Computed values

At the DFT-r2SCAN level, Y4Sn3 (space group I-43d) shows an atomic volume of 29 Å³/atom.
At the DFT-r2SCAN level, monoclinic Ca2C2At (space group C2/c) shows a g(EF) of 0.55 per eV per atom.
According to DFT-r2SCAN, tetragonal Ti2TaZn3 (space group P4/mmm) (remark: metallic, and in good metals electrons carry most of the heat) has a bulk modulus divided by modulus of rigidity of 1.78, a longitudinal wave velocity of 5.25 km/s, a vt of 2.98 km/s, a mean acoustic wave velocity of 3.31 km/s, a θD of 395 K and a κph,min of 1.0 W m-1 K-1.
According to DFT-HSE06, Ba2OS (space group R-3m) has a calculated minimum direct band gap of 3.18 eV and a calculated band gap with SOC of 3.00 eV.